Simulation summary

Task: estimate the scalar-relativistic CCSD(T) result for a two-atom system of uncharged Kr and Bi in free space (lowest electronic state found, relative to the separate atoms) (remark: not checked against measurements; lacks spin-orbit coupling, which matters here).
Answer: interaction energy at a separation of 1.1 Å 186.6 eV, interaction energy at a separation of 1.2 Å 126.7 eV, interaction energy at a separation of 1.3 Å 87.61 eV, interaction energy at a separation of 1.4 Å 61.28 eV, interaction energy at a separation of 1.5 Å 43.14 eV and interaction energy at a separation of 1.6 Å 30.51 eV

Q: What does scalar-relativistic ωB97M-V give for a two-atom system of uncharged Ba and Tl in free space (lowest electronic state found, relative to the separate atoms) (remark: not checked against measurements; lacks spin-orbit coupling, which matters here)?
A: The interaction energy at a separation of 1.2 Å is 162.4 eV, the interaction energy at a separation of 1.3 Å is 109.7 eV, the interaction energy at a separation of 1.4 Å is 75.41 eV, the interaction energy at a separation of 1.5 Å is 52.56 eV, the interaction energy at a separation of 1.6 Å is 36.99 eV and the interaction energy at a separation of 1.8 Å is 18.64 eV.

Q: What does scalar-relativistic MP2 give for a two-atom system of uncharged He and S in free space (lowest electronic state found, relative to the separate atoms) (remark: not checked against measurements)?
A: The interaction energy at a separation of 0.25 Å is 536.2 eV, the interaction energy at a separation of 0.3 Å is 382.9 eV, the interaction energy at a separation of 0.35 Å is 281.4 eV, the interaction energy at a separation of 0.4 Å is 208.4 eV, the interaction energy at a separation of 0.45 Å is 154.6 eV and the interaction energy at a separation of 0.5 Å is 114.8 eV.

Q: What does scalar-relativistic PBE0 give for an isolated pair of neutral Zn and Sb atoms (lowest electronic state found, relative to the separate atoms) (remark: not checked against measurements)?
A: The interaction energy at a separation of 2.2 Å is 0.500 eV, the interaction energy at a separation of 2.4 Å is 0.026 eV and the interaction energy at a separation of 2.6 Å is -0.240 eV.

Q: What does scalar-relativistic LDA give for an isolated pair of neutral C and Rh atoms (lowest electronic state found, relative to the separate atoms) (remark: not checked against measurements)?
A: The interaction energy at a separation of 0.15 Å is 8888.7 eV, the interaction energy at a separation of 0.2 Å is 5240.6 eV, the interaction energy at a separation of 0.25 Å is 3312.6 eV, the interaction energy at a separation of 0.3 Å is 2168.9 eV, the interaction energy at a separation of 0.35 Å is 1469.9 eV and the interaction energy at a separation of 0.4 Å is 1031.0 eV.

Task: estimate the scalar-relativistic r2SCAN result for a two-atom system of uncharged Os and Pb in free space (lowest electronic state found, relative to the separate atoms) (remark: not checked against measurements; lacks spin-orbit coupling, which matters here).
Answer: interaction energy at a separation of 1.2 Å 150.7 eV, interaction energy at a separation of 1.3 Å 97.98 eV, interaction energy at a separation of 1.4 Å 63.67 eV, interaction energy at a separation of 1.5 Å 41.31 eV, interaction energy at a separation of 1.6 Å 26.59 eV and interaction energy at a separation of 1.8 Å 9.251 eV

Task: estimate the scalar-relativistic Hartree-Fock result for an isolated pair of neutral Be and Pd atoms (lowest electronic state found, relative to the separate atoms) (remark: not checked against measurements).
Answer: interaction energy at a separation of 0.9 Å 50.47 eV, interaction energy at a separation of 1 Å 29.92 eV, interaction energy at a separation of 1.1 Å 17.64 eV, interaction energy at a separation of 1.2 Å 10.26 eV, interaction energy at a separation of 1.3 Å 5.764 eV and interaction energy at a separation of 1.4 Å 2.994 eV

Task: estimate the scalar-relativistic PBE0 result for a two-atom system of uncharged Ar and Ca in free space (lowest electronic state found, relative to the separate atoms) (remark: not checked against measurements).
Answer: interaction energy at a separation of 3 Å 0.259 eV, interaction energy at a separation of 3.25 Å 0.160 eV, interaction energy at a separation of 3.5 Å 0.094 eV, interaction energy at a separation of 3.75 Å 0.050 eV and interaction energy at a separation of 4 Å 0.023 eV

Q: What does scalar-relativistic r2SCAN give for a two-atom system of uncharged Hf and Pb in free space (lowest electronic state found, relative to the separate atoms) (remark: not checked against measurements)?
A: The interaction energy at a separation of 0.45 Å is 7793.9 eV, the interaction energy at a separation of 0.5 Å is 5450.2 eV, the interaction energy at a separation of 0.6 Å is 2792.2 eV, the interaction energy at a separation of 0.7 Å is 1547.3 eV, the interaction energy at a separation of 0.8 Å is 897.3 eV and the interaction energy at a separation of 0.9 Å is 539.8 eV.

Task: estimate the scalar-relativistic LDA result for a two-atom system of uncharged C and N in free space (lowest electronic state found, relative to the separate atoms) (remark: not checked against measurements).
Answer: interaction energy at a separation of 0.6 Å 65.43 eV, interaction energy at a separation of 0.7 Å 28.26 eV, interaction energy at a separation of 0.8 Å 8.188 eV, interaction energy at a separation of 0.9 Å -2.315 eV and interaction energy at a separation of 1 Å -7.325 eV

Task: estimate the scalar-relativistic ωB97M-V result for a two-atom system of uncharged Al and Sr in free space (lowest electronic state found, relative to the separate atoms) (remark: not checked against measurements).
Answer: interaction energy at a separation of 1.8 Å 7.461 eV, interaction energy at a separation of 2 Å 4.247 eV, interaction energy at a separation of 2.2 Å 2.275 eV, interaction energy at a separation of 2.4 Å 1.128 eV, interaction energy at a separation of 2.6 Å 0.529 eV and interaction energy at a separation of 2.8 Å 0.118 eV

Task: estimate the scalar-relativistic ωB97M-V result for a two-atom system of uncharged H and Hf in free space (lowest electronic state found, relative to the separate atoms) (remark: not checked against measurements).
Answer: interaction energy at a separation of 0.07 Å 7912.5 eV, interaction energy at a separation of 0.1 Å 4513.8 eV, interaction energy at a separation of 0.125 Å 3098.6 eV, interaction energy at a separation of 0.15 Å 2229.4 eV, interaction energy at a separation of 0.2 Å 1247.1 eV and interaction energy at a separation of 0.25 Å 754.0 eV

Q: What does scalar-relativistic PBE0 give for a two-atom system of uncharged Cr and Ta in free space (lowest electronic state found, relative to the separate atoms) (remark: not checked against measurements; lacks spin-orbit coupling, which matters here)?
A: The interaction energy at a separation of 1.6 Å is 2.519 eV, the interaction energy at a separation of 1.8 Å is -0.350 eV and the interaction energy at a separation of 2 Å is -1.036 eV.

Q: What does scalar-relativistic CCSD(T) give for a two-atom system of uncharged Be and Ru in free space (lowest electronic state found, relative to the separate atoms) (remark: not checked against measurements)?
A: The interaction energy at a separation of 0.125 Å is 8158.4 eV, the interaction energy at a separation of 0.15 Å is 5899.6 eV, the interaction energy at a separation of 0.2 Å is 3461.3 eV, the interaction energy at a separation of 0.25 Å is 2245.5 eV, the interaction energy at a separation of 0.3 Å is 1510.8 eV and the interaction energy at a separation of 0.35 Å is 1034.9 eV.

Task: estimate the scalar-relativistic MP2 result for a two-atom system of uncharged Cs and Ta in free space (lowest electronic state found, relative to the separate atoms) (remark: not checked against measurements; lacks spin-orbit coupling, which matters here).
Answer: interaction energy at a separation of 2.4 Å 0.834 eV, interaction energy at a separation of 2.6 Å 0.026 eV and interaction energy at a separation of 2.8 Å -0.409 eV

Q: What does scalar-relativistic Hartree-Fock give for a two-atom system of uncharged S and Ar in free space (lowest electronic state found, relative to the separate atoms) (remark: not checked against measurements)?
A: The interaction energy at a separation of 1 Å is 86.05 eV, the interaction energy at a separation of 1.1 Å is 55.41 eV, the interaction energy at a separation of 1.2 Å is 35.81 eV, the interaction energy at a separation of 1.3 Å is 23.39 eV, the interaction energy at a separation of 1.4 Å is 15.54 eV and the interaction energy at a separation of 1.5 Å is 10.59 eV.

Q: What does scalar-relativistic LDA give for a two-atom system of uncharged C and Sb in free space (lowest electronic state found, relative to the separate atoms) (remark: not checked against measurements)?
A: The interaction energy at a separation of 1.8 Å is -4.842 eV.

Q: What does scalar-relativistic MP2 give for a two-atom system of uncharged Fe and W in free space (lowest electronic state found, relative to the separate atoms) (remark: not checked against measurements; lacks spin-orbit coupling, which matters here; far from CCSD(T), as second order isn't enough)?
A: The interaction energy at a separation of 1.2 Å is 34.21 eV, the interaction energy at a separation of 1.3 Å is 14.58 eV, the interaction energy at a separation of 1.4 Å is 2.996 eV and the interaction energy at a separation of 1.8 Å is -3.474 eV.

Task: estimate the scalar-relativistic CCSD(T) result for a two-atom system of uncharged Zn and Y in free space (lowest electronic state found, relative to the separate atoms) (remark: not checked against measurements; less sure, as one determinant describes the pair poorly).
Answer: interaction energy at a separation of 1.8 Å 6.581 eV and interaction energy at a separation of 2.4 Å 0.839 eV

Task: estimate the scalar-relativistic r2SCAN result for a two-atom system of uncharged P and Ge in free space (lowest electronic state found, relative to the separate atoms) (remark: not checked against measurements).
Answer: interaction energy at a separation of 1.8 Å -2.325 eV and interaction energy at a separation of 2 Å -3.252 eV

Q: What does scalar-relativistic LDA give for an isolated pair of neutral Re and Au atoms (lowest electronic state found, relative to the separate atoms) (remark: not checked against measurements; lacks spin-orbit coupling, which matters here)?
A: The interaction energy at a separation of 1.8 Å is 5.147 eV, the interaction energy at a separation of 2 Å is -0.181 eV, the interaction energy at a separation of 2.2 Å is -2.105 eV and the interaction energy at a separation of 2.4 Å is -2.701 eV.

Task: estimate the scalar-relativistic CCSD(T) result for a two-atom system of uncharged Cu and Os in free space (lowest electronic state found, relative to the separate atoms) (remark: not checked against measurements).
Answer: interaction energy at a separation of 0.9 Å 253.1 eV

Q: What does scalar-relativistic Hartree-Fock give for an isolated pair of neutral Na and Ar atoms (lowest electronic state found, relative to the separate atoms) (remark: not checked against measurements)?
A: The interaction energy at a separation of 1.5 Å is 10.96 eV, the interaction energy at a separation of 1.6 Å is 7.566 eV, the interaction energy at a separation of 1.8 Å is 3.616 eV, the interaction energy at a separation of 2 Å is 1.785 eV, the interaction energy at a separation of 2.2 Å is 0.942 eV and the interaction energy at a separation of 2.4 Å is 0.549 eV.

Task: estimate the scalar-relativistic ωB97M-V result for a two-atom system of uncharged He and B in free space (lowest electronic state found, relative to the separate atoms) (remark: not checked against measurements).
Answer: interaction energy at a separation of 0.6 Å 24.14 eV, interaction energy at a separation of 0.7 Å 14.08 eV, interaction energy at a separation of 0.8 Å 8.598 eV, interaction energy at a separation of 0.9 Å 5.583 eV, interaction energy at a separation of 1 Å 3.876 eV and interaction energy at a separation of 1.1 Å 2.851 eV